Simulation summary

compound & system & method & remark & valence band maximum below the vacuum level [eV] \\
\hline
TiSnS$_4$ & atomically thin sheet & BLYP & - & 6.2 \\
MoSSe & atomically thin sheet, uniaxial ΔL/L$_0$ = +0.75% along the in-plane direction orthogonal to a shortest lattice vector & r²SCAN+rVV10 & doubtful & 6.2 \\
In$_3$GaSe$_3$S & atomically thin sheet, under an in-plane biaxial strain of +0.75% & PBE & - & 6.0 \\
Zr$_2$S$_3$Se & atomically thin sheet & HSEsol & - & 6.6 \\
GaTe & atomically thin sheet & PBE+D3(BJ) & - & 5.3 \\
Ge2SSe & sheet, +1% biaxial strain in its plane & r²SCAN+rVV10 & - & 4.6 \\
WSTe & sheet, +1% biaxial strain in its plane & PBE & doubtful & 4.2 \\
WSSe & sheet, +4% uniaxial strain along a shortest lattice vector & WC & - & 5.4 \\
Sc$_2$Ge$_2$S$_5$ & atomically thin sheet & PBE & - & 6.1 \\
MoWSe4 & sheet & r2SCAN & - & 5.4 \\
GeSb$_2$Se$_4$ & atomically thin sheet & rev-vdW-DF2 & doubtful & 5.0 \\
ordered Mg0.5Cd0.5Cl2 & isolated sheet, ε_yy = +4%, other strain components zero, y in-plane and ⊥ shortest lattice vector & r2SCAN & - & 8.2 \\
PbSn3O4 & sheet & SCAN & doubtful & 4.9 \\
Hf$_2$Ti$_2$S$_4$TeSe$_3$ & atomically thin sheet, uniaxial Δa/a$_0$ = +1.5%, with a the shortest lattice vector & HSE06 & doubtful & 5.8 \\
SnO & atomically thin sheet, uniaxial ΔL/L$_0$ = +1.5% along the in-plane direction orthogonal to a shortest lattice vector & PBE & - & 5.3 \\
PbSe & atomically thin sheet, in the SnSe lattice & HSE06 & - & 4.4 \\